DFT results

[PBE+D3(BJ)] ScCl3 (R-3), S substituting for Cl, under +1.5% of biaxial strain in the (0001) plane, 1 in 24: lattice constant a = 6.447 Å, lattice parameter c = 17.58 Å, ⟨d⟩ from the doped site to its 2 NNs = 2.555 Å, relative change in volume per atom = -0.239 %
[DFT-PBEsol] Ba2ZrTiO6 (Fm-3m): lattice constant a = 8.142 Å